First-principles data

[DFT-r2SCAN] tetragonal CuAu6 in P4/mmm, neutral point defect V_Au (8-fold site), 28 atoms/cell: density of states within about 0.4 eV of the Fermi level = 0.267 states/eV per atom
[HSE12] orthorhombic NiCoSi in Pnma: density of states within about 0.4 eV of the Fermi level = 0.428 states/eV per atom
[HSEsol] Nb3Co in Pm-3n: density of states within about 0.4 eV of the Fermi level = 0.585 states/eV per atom
[DFT-PBEsol] tetragonal In3Pd12W in P4/mmm, neutral point defect V_Pd (site 5 of 5), 32 atoms/cell: density of states within about 0.4 eV of the Fermi level = 0.512 states/eV per atom
[DFT-r2SCAN] monoclinic ZnIrSrO5 in C2/c, point defect Cu_Zn, substitution level 1/4: density of states within about 0.4 eV of the Fermi level = 0.265 states/eV per atom, spin polarisation near the Fermi level = 25.96 %, net spin moment of the cell = 10.69 μB, largest spin moment on one atom = 1.215 μB
[DFT-HSE06] tetragonal Pt12TaY3 in P4/mmm, neutral point defect Ta_Y (site 2 of 2), 32 atoms/cell: density of states within about 0.4 eV of the Fermi level = 0.223 states/eV per atom
[DFT-r2SCAN] tetragonal Sn2LaMg in I-42m, point defect Cd_Mg, substitution level 1/8: density of states within about 0.4 eV of the Fermi level = 0.283 states/eV per atom
[DFT-PBEsol] Pd4CoNi3Ge4 in I-42m: density of states within about 0.4 eV of the Fermi level = 0.296 states/eV per atom, energy of mixing from PdNiGe and PdCoGe in the P4/nmm structure = -17.64 meV/atom